| compound | symmetry | method | remark | maximum zone-center phonon frequency (no LO-TO splitting) [cm^-1] |
|---|---|---|---|---|
| Ga2Mg5Ba | Immm | DFT (PBEsol) | without LO-TO splitting | 281 |